Computed values

Within GGA-PBEsol, CsYO2 in P63/mmc (at 10 GPa) is found to have a shear modulus (Hill average) of 57.71 GPa, a Young's modulus (Hill average) of 151.2 GPa, an elastic constant C11 of 243.9 GPa, an elastic constant C12 of 94.60 GPa and an elastic constant C13 of 76.75 GPa.

tetragonal WMo4Si3 in #140 was studied in PET-MAD-S 1.6 (machine-learned potential), where its shear modulus (Hill average) equals 122.8 GPa, its Young's modulus (Hill average) equals 312.2 GPa, its elastic constant C11 equals 440.0 GPa, its elastic constant C12 equals 149.0 GPa, its elastic constant C13 equals 118.3 GPa and its elastic constant C33 equals 396.7 GPa.